formula  theory  remark  result
cubic CrN(100)/B1 MgO(100) heterojunction  r2SCAN+rVV10 with HSE06 band edges  -  valence band discontinuity ΔEv (positive if higher in CrN) 3.24 eV; conduction band discontinuity ΔEc (positive if higher in CrN) -1.83 eV
hexagonal GaS(0001)/TiO2(100) [P42/mnm] heterojunction, lattice match 3  r2SCAN+rVV10 with HSE06 band edges  -  valence band discontinuity ΔEv (positive if higher in GaS) 2.37 eV; conduction band discontinuity ΔEc (positive if higher in GaS) 1.27 eV
F-43m CdSe(110) on P42/mnm SnO2(110)  r2SCAN+rVV10 with HSE06 band edges  -  valence band discontinuity ΔEv (positive if higher in CdSe) 2.02 eV; conduction band discontinuity ΔEc (positive if higher in CdSe) 0.560 eV
R-3m SmSI(0001) on Pnnm In4Te3(100)  r2SCAN+rVV10 with HSE06 band edges  4f levels left out  valence band discontinuity ΔEv (positive if higher in SmSI) -2.59 eV; conduction band discontinuity ΔEc (positive if higher in SmSI) 0.120 eV